{"compound": "amorphous InGaZnO4", "system": "O atom (bonded to 1 In, 2 Ga and 1 Zn at 1.85 to 2.40 Å), defect-free, quenched sample 2", "method": "r2SCAN with semicore states", "remark": "such values missed their lab check; a learned potential made the glass", "nuclear quadrupole coupling constant C_Q of ¹⁷O [MHz]": 3.64}